Task: estimate the a learned potential, on slabs that it relaxed and DFT didn't result for Li2Rh2C in P4/mmm (face: (0 0 1)).
Answer: mean surface energy of the equilibrium shape, from slabs that a learned potential relaxed and DFT didn't 1.66 J/m², share of the equilibrium shape on its main form of face, from slabs that a learned potential relaxed and DFT didn't 22 %, flatness of the equilibrium shape, from slabs that a learned potential relaxed and DFT didn't 1.62, elongation of the equilibrium shape, from slabs that a learned potential relaxed and DFT didn't 1, sphericity of the equilibrium shape, from slabs that a learned potential relaxed and DFT didn't 0.93 and share of the equilibrium shape on {001}, from slabs that a learned potential relaxed and DFT didn't 22.2 %